Calculated properties

- Sr4Sb2O9 (P21/c): DFT-r2SCAN E_form -2.53 eV atom⁻¹
- IrMn₁₁Pd₆ (Pmm2): DFT-r2SCAN E_form -0.35 eV atom⁻¹
- Ni₂O₅ZnZr (P2₁/c): r²SCAN+U E_form -2.14 eV atom⁻¹
- B₃₂C₁₇Ti₁₇W₁₆ (P6̄m2): DFT-r2SCAN E_form -0.72 eV atom⁻¹
- Ca2C (P42/mnm): r²SCAN+rVV10 E_form 0.22 eV atom⁻¹
- MoN₅Y₃ (P1̄): DFT-r2SCAN E_form -1.46 eV atom⁻¹
- BaSrIn2Se5 (Cmcm): DFT-r2SCAN E_form -1.39 eV atom⁻¹
- Fe₂Ga₂Te₅ (P1̄): r²SCAN+rVV10 E_form -0.20 eV atom⁻¹